First-principles data

Formula; Theory; E_CBM(G0W0) − EF at the n-type doping limit [eV]
stibiocolumbite (NbSbO4); r2SCAN for the defects, against the other code's G0W0 band edges; 0.91